DFT results

According to DFT-r2SCAN, C at the Σ3 (112)[1-10] symmetric tilt grain boundary in fcc Cu (interstitial, 6.39 solute atoms per nm²) (remark: the solute changed the boundary's structure) has a closest C-Cu approach of 2.00 Å, a carbon solute charge by Bader partitioning of -0.92 e and an expansion normal to the boundary relative to the clean boundary of 0.32 Å.